Simulation summary

Task: estimate the r²SCAN result for an O atom (bonded to 3 In and 1 Ga; 2.71 Å from the defect) at an O vacancy holding one H (charge -1; as H on metal; the missing O was bonded to 1 In and 3 Ga; nearest metals In at 1.5 Å, Ga at 1.7 Å, Ga at 2.1 Å, Ga at 2.7 Å and Ga at 3.0 Å) in amorphous indium gallium oxide with an atomic In:Ga ratio of 1:1 (remark: such values missed their lab check; a learned potential made the glass; metals trap two of the electrons, and in HSE06 such forms are almost never as stable as charge +1; includes a lasting rearrangement of the glass).
Answer: quadrupole coupling C_Q of ¹⁷O -1.37 MHz and field-gradient asymmetry η 0.39

Q: What does RPBE//r²SCAN+rVV10 give for the etch step *RuBr + *Br → RuBr2(g) (the Ru is an adatom, and takes Br from the terrace) on RuAl(110) with 1.0 Br per nm² on its terrace (periodic surface cell, 1.00 nm² in area) (remark: not checked against measurements; a higher saddle may lie on the way; its electronic state is in doubt; r2SCAN+rVV10's magnetism here may be an artefact)?
A: The activation barrier is 0.66 eV and the reverse barrier (from the adsorbed products) is 0.36 eV.

Q: What does r²SCAN on r²SCAN+rVV10 geometries give for a surface Ga atom (bonded to 3 N, and to O of the adsorbate; level with the adsorbate-free surface's top heavy atom) beside intact adsorbed acetylacetone (enol) on bare GaN(10-10) (coverage 1.01 per nm²) (remark: at best metastable, as a reacted form is lower)?
A: The Bader charge of Ga (ground state) is 1.68 e and the Bader charge of Ga (with the core hole, counting its charge) is 2.02 e.

Q: What does LAK on r²SCAN geometries give for the nearest metal to an H on metal at an O vacancy holding two H (charge +2) in amorphous In-Ga-Zn-O (In:Ga:Zn = 1:4:1) (remark: such values missed their lab check; a learned potential made the glass; some sites include a lasting rearrangement of the glass)?
A: The size of the quadrupole coupling C_Q of ⁷¹Ga (mean over 7 sites where that is Ga) is 20.3 MHz, the size of the quadrupole coupling C_Q of ⁷¹Ga (lowest of 7 sites where that is Ga) is 15.9 MHz, the size of the quadrupole coupling C_Q of ⁷¹Ga (highest of 7 sites where that is Ga) is 25.5 MHz and the scatter (1σ) of the size of the quadrupole coupling C_Q of ⁷¹Ga (over 7 sites where that is Ga) is 3.2 MHz.

Q: What does r²SCAN on HSE06 geometries give for Ca on Al's site in alpha-Al2O3 (R-3c) (charge +1, spin 1, about C1 symmetry, nucleus: Al with 6 O at 1.85 to 1.97 Å, 1.87 Å from the atom with the most spin)?
A: The quadrupole coupling eQVzz/h of ²⁷Al is 1.17 MHz and the net spin on the atom (in its Voronoi cell) is -0.004 electrons.

Task: estimate the r²SCAN+rVV10 result for the reaction O-SiH2(NEt2)* + H2O → O-SiH(NEt2)(OH)* + H2 (co-reactant's ligand exchange; following O-H* + SiH2(NEt2)2 → O-SiH2(NEt2)* + HNEt2; the grafted Si is bonded to one O of the surface) on α-cristobalite SiO2(101) with 4.9 single silanols per nm² (1.63 nm² cell) (remark: not checked against measurements).
Answer: adsorption energy before reaction (negative if bound) -0.75 eV, reaction energy (from the separated reactants to the separated products) -1.13 eV, reaction energy (from the separated reactants to the separated products, at the best site found) -1.27 eV and reaction energy (from the separated reactants to the adsorbed products, before desorption) -0.72 eV

Q: What does r²SCAN+rVV10 give for Hf₀.₇₅Zr₀.₂₅O₂ (Pca2₁) doped with Ge at 3.12% of the cation sublattice (zero external stress, one special quasi-random Hf₂₃Zr₈GeO₆₄ cell, domain-wall-free switching with interchange of the spacer and polar layers) (remark: not checked against measurements; another path to the same state is lower)?
A: The switching barrier is 71.3 meV per formula unit.

Q: What does r²SCAN+rVV10 give for the reaction Sc(Me2amd)2* + F* → Sc vacancy + ScF(Me2amd)2(g) (Me2amd = N,N'-dimethylacetamidinate) at a top Sc atom (originally bonded to 6 F) on ScF3(100) at its sixfold site (1.62 nm² cell) (remark: not checked against measurements; a state may be metastable; includes a rearrangement of the surface; the vacancy's form may be peculiar to r2SCAN+rVV10)?
A: The desorption energy of the etch product is 4.41 eV.

Task: estimate the rev-vdW-DF2//r²SCAN+rVV10 result for the removal of one surface atom as Pd(g) on initially bare Pd(111), after adsorbing 22.9 F per nm² (0.79 nm² cell) (remark: not checked against measurements; a rebuilt layer, which a real surface needn't reach; an upper bound; its electronic state is in doubt; r2SCAN+rVV10's magnetism here may be an artefact).
Answer: removal energy (at the easiest site found, with any ligands taken from the surface) 4.02 eV

Task: estimate the DFT-LDA result for wurtzite-structure ZnO with 4.17% cation-site occupancy by zirconium and 4.17% charge-compensating metal-site vacancies (zero external stress, random alloy modelled by one Zn₄₄Zr₂O₄₈ SQS) (remark: not checked against measurements).
Answer: lattice constant a 3.208 Å and lattice constant c 5.098 Å

Q: What does LAK ΔSCF on r²SCAN geometries give for an O atom (neighbours Ga at 1.96 Å (which has 4 O), Ga at 1.98 Å (4 O), Zn at 1.98 Å (4 O), Zn at 2.24 Å (4 O); 2.81 Å from the defect) at an O vacancy (charge +2; the missing O was bonded to 2 Ga and 2 Zn; nearest metals Zn at 2.1 Å, Ga at 2.5 Å, Zn at 2.5 Å, Ga at 3.3 Å and Ga at 3.3 Å) in amorphous In-Ga-Zn-O (In:Ga:Zn = 1:3:6) (remark: not checked against measurements; a learned potential made the glass; includes a lasting rearrangement of the glass; without the cell's charged background, about 0.2 eV higher per unit of positive charge)?
A: The core-level O 1s binding-energy shift (relative to its element's mean in the defect-free film) is 0.83 eV.

Q: What does optB88-vdW//rev-vdW-DF2 give for the reaction Si3H8* → SiH3SiH2* + SiH3* on Ni/Si-terminated NiSi(010) (axes b < a < c) (remark: not checked against measurements; an adsorbate has partly split; a pose with a barely broken bond is lower)?
A: The reaction energy (each species adsorbed separately) is -0.84 eV.

Q: What does rev-vdW-DF2 give for an ordered monolayer of the carboxylic acid C11H5F17O2 (R-COOH → RCOO* + ½ H2, R = 1H,1H,2H,2H-perfluorodecyl) on bare (110)-oriented copper surface (areal density 3.19 nm⁻², 2-molecule supercell) (remark: this kind of calculation missed its lab check; such changes were mostly too negative; a thicker slab binds a little more weakly)?
A: The change in work function on coating is 1.23 eV.

Task: estimate the r²SCAN+rVV10 result for a cluster of 6 magnesium atoms on an octahedrally coordinated (1T) HfS₂ monolayer (prior to any reaction with the substrate) (remark: this method missed its lab check; the flat form isn't level).
Answer: energy of the heaped or upright form less the flat-lying form -0.54 eV

Task: estimate the HSE06 on r²SCAN geometries result for a Zn atom (bonded to 4 O at 1.87 to 2.34 Å) in amorphous gallium zinc oxide with an atomic Ga:Zn ratio of 1:5 (defect-free quenched configuration #3) (remark: such values missed their lab check; a learned potential made the glass).
Answer: quadrupole coupling C_Q of ⁶⁷Zn 38.5 MHz

Task: estimate the RPBE on r²SCAN geometries result for Li diffusing by the vacancy mechanism in Zr (P6₃/mmc) (substitutional on the Zr site, paired with V_Zr) (remark: not checked against measurements).
Answer: migration barrier (within the (001) plane) 0.56 eV, upper bound on the migration barrier (in all three dimensions) 0.75 eV, top of the highest hop in which the guest moves (above the lowest guest-vacancy pair) 0.55 eV and solute-vacancy binding energy (positive if they attract) 0.06 eV

Q: What does binary-encounter-Bethe (BEB) theory on G0W0 levels//ωB97X-D3(BJ) give for gaseous Y(SH)3 (name: tris(sulfanyl)yttrium) (remark: not checked against measurements)?
A: The peak total electron-impact ionization cross section is 17.9 Å² and the electron energy at the peak of the ionization cross section is 60 eV.

Q: What does r²SCAN give for a Ga atom (bonded to 4 O; 3.33 Å from the defect) at interstitial H (charge -1; as H on metal; nearest metals In at 1.9 Å, In at 1.9 Å, Ga at 2.3 Å, In at 3.2 Å and Ga at 3.3 Å) in amorphous indium gallium oxide with an atomic In:Ga ratio of 2:1 (remark: such values missed their lab check; a learned potential made the glass; usually not the lowest form at this charge)?
A: The quadrupole coupling C_Q of ⁷¹Ga is 24.7 MHz and the field-gradient asymmetry η is 0.42.

Task: estimate the r²SCAN+rVV10//rev-vdW-DF2 result for the reaction CH3I* → CH3* + I* on Al/Cu-terminated θ-CuAl2(101) (remark: not checked against measurements).
Answer: reaction energy (each species adsorbed separately) -2.06 eV

Q: What does PBEsol on HSE06 geometries give for Fe on La's site in hexagonal La2O3 (P-3m1) (charge +2, spin 7/2, about Cs symmetry, nucleus: O with 1 Fe at 1.91 Å and 3 La at 2.36 to 2.43 Å, 1.91 Å from the atom with the most spin) (remark: not a gapped ground state in this method)?
A: The isotropic ¹⁷O hyperfine coupling a is -7.43 MHz, the axial ¹⁷O hyperfine coupling b (A∥ = a + 2b) is -1.58 MHz, the quadrupole coupling eQVzz/h of ¹⁷O is -1.90 MHz and the net spin on the atom (in its Voronoi cell) is 0.239 electrons.

Task: estimate the rev-vdW-DF2 result for the dissociation of adsorbed Ta(CH₃O)₅(NH₃) to adsorbed Ta(CH₃O)₅ and NH₃ on N-terminated ε-TaN(101̄1) (remark: this method missed its lab check).
Answer: activation barrier from the adsorbed reactant 0.20 eV

Task: estimate the GGA-PBEsol result for the perovskite compound GdScO₃ (coherent (110) layer, biaxial misfit strain u_m = +2%, Pnma phase) (remark: not checked against measurements).
Answer: lowest zone-center optical phonon (20-atom cell, no LO-TO splitting) 83 cm-1 and highest zone-center optical phonon (20-atom cell, no LO-TO splitting) 660 cm-1

Q: What does DFT-LDA give for a bilayer of GaSe-type Ga2SSe (Se-Ga-Ga-S from the bottom) on HfS2 in AbC BccB stacking (sites lettered from the bottom, anions in capitals, strained to a common lattice) (remark: not checked against measurements)?
A: The energy relative to AbC AbbA stacking is 16.83 meV per unit cell, the interlayer spacing between the facing atomic planes is 3.054 Å, the electrostatic potential step (vacuum above minus below) is -154.6 mV, the interlayer shear mode of rigid layers is 11.4 cm-1 and the interlayer breathing mode of rigid layers is 29.4 cm-1.

Q: What does RPBE ΔSCF on r²SCAN+rVV10 geometries give for a Cl atom (bonded to 3 W of the surface) of the adsorbed product of the step BCl3 → BCl2* + Cl* on bare (110)-oriented tungsten surface (at a coverage of 0.88/nm²) (remark: not checked against measurements; the product may have lower forms)?
A: The core-level Cl 2p3/2 binding-energy shift (relative to Cl bonded to B in gaseous BCl3, after adding the adsorbate-free surface's work function) is -2.42 eV.

Task: estimate the optB88-vdW//rev-vdW-DF2 result for the reaction HfH(NH2)CpCl* → HfHCpCl* + NH2* on Hf/N-terminated HfN(100) (remark: the same calculation in rev-vdW-DF2 missed its lab check).
Answer: activation barrier from the adsorbed reactant 0.86 eV

Q: What does HSE06 on r²SCAN geometries give for a Ga atom (bonded to 5 O; 2.39 Å from the defect) at interstitial H (charge +1; as a hydroxyl; nearest metals Ga at 2.4 Å, In at 2.5 Å, Zn at 2.6 Å, Zn at 2.7 Å and In at 3.2 Å) in amorphous In-Ga-Zn oxide (In:Ga:Zn = 2:1:3) (remark: such values missed their lab check; a learned potential made the glass; includes a lasting rearrangement of the glass)?
A: The quadrupole coupling C_Q of ⁷¹Ga is -10.0 MHz.

Task: estimate the optB88-vdW//rev-vdW-DF2 result for CH₂ adsorbed on the Ir(111) surface precovered with 7.8 × 10^14 Cl atoms/cm² (slab area 1.03 × 10⁻¹⁴ cm² per cell) (remark: the same calculation in rev-vdW-DF2 missed its lab check on clean surfaces; the layer rearranges into a higher form than its reference, and a lower one may exist; the search may have missed a lower arrangement of the layer).
Answer: formation energy (against CH4(g) and H2(g)) 1.37 eV

Q: What does r²SCAN+rVV10 give for C on Se's site beside a vacancy of Se across the layer in free-standing monolayer 2H-MoSe2 (remark: such values missed their lab check)?
A: The transition level above valence band (+1/0) is -0.22 eV, the transition level below conduction band (+1/0) is 1.79 eV, the transition level relative to the vacuum level (+1/0) is -5.80 eV, the transition level above valence band (0/-1) is 1.33 eV, the transition level below conduction band (0/-1) is 0.24 eV and the transition level relative to the vacuum level (0/-1) is -4.25 eV.

Q: What does RPBE on rescaled rev-vdW-DF2 geometries give for subsurface N interstitial at the Si-terminated NbSi₂(101̄2) surface (N coverage 4.9 atoms/nm² (5 per cell), most weakly bound atom at its most stable site 2.15–4.3 Å below the surface, the rest staying adsorbed) (remark: the same calculation in rev-vdW-DF2 missed its lab check on pure metals)?
A: The energy relative to N on the surface is 1.64 eV.

Task: estimate the r²SCAN result for a Ga atom (bonded to 5 O at 1.86 to 2.06 Å) in amorphous Ga-Zn oxide (Ga:Zn = 5:1) (defect-free, quenched sample 7) (remark: such values missed their lab check; a learned potential made the glass).
Answer: quadrupole coupling C_Q of ⁷¹Ga -10.1 MHz and field-gradient asymmetry η 0.42

Task: estimate the GGA-PBEsol result for zinc blende Zn₀.₆₇Mg₀.₃₃O doped with Si on 2.08% of cation sites, charge-compensated by cation vacancies on 2.08% of cation sites (zero external stress, random alloy modelled by one Zn₃₀Mg₁₆SiO₄₈ SQS) (remark: not checked against measurements).
Answer: energy relative to the wurtzite phase 24.9 meV per formula unit

Q: What does r²SCAN on HSE06 geometries give for Au on Si's site next to Ga on Si's site in diamond cubic Si (Fd-3m) (charge 0, spin 1, about C3v symmetry, nucleus: Si with 4 Si at 2.34 to 2.36 Å, 3.91 Å from the atom with the most spin, mean of 6 alike) (remark: the ground state is unsure)?
A: The net spin on the atom (in its Voronoi cell) is 0.035 electrons.